An oxygen monovacancy neighboring strontium incorporated on the hafnium sublattice in monoclinic HfO2 (P21/c, monoclinic) (at the O site with 3 Hf neighbors (average distance 2.08 Å), spin moment 1 μB in the -1 charge state and 0 μB in the -2 charge state) was studied in HISS, where its generalised configuration coordinate offset ΔQ between the -1 and -2 charge states equals 3.02 amu^½ Å and its peak atomic displacement for the -1/-2 charge-state pair equals 0.17 angstrom.
Within HISS, magnesium incorporated on the germanium sublattice in hexagonal GeO2 (total spin moment of 1 μB in the -1 charge state and 0 μB in the -2 charge state) is found to have a generalised configuration coordinate offset ΔQ between the -1 and -2 charge states of 3.21 amu^½ Å and a peak atomic displacement for the -1/-2 charge-state pair of 0.26 angstrom.
Interstitial fluorine neighboring fluorine incorporated on the carbon sublattice in 4H-SiC (P63mc, hexagonal) (at a cubic (k) C lattice site, total spin moment 1 μB in the +1 charge state and 0 μB in the 0 charge state) was studied in HISS, where its generalised configuration coordinate offset ΔQ between the +1 and 0 charge states equals 0.50 amu^½ Å and its peak atomic displacement for the +1/0 charge-state pair equals 0.05 angstrom.
Within DFT-HSE06, copper incorporated on the aluminum sublattice in alpha-Al2O3 (total spin moment of 1 μB in the +1 charge state and 2 μB in the 0 charge state) is found to have a generalised configuration coordinate offset ΔQ between the +1 and 0 charge states of 1.04 amu^½ Å and a peak atomic displacement for the +1/0 charge-state pair of 0.08 angstrom.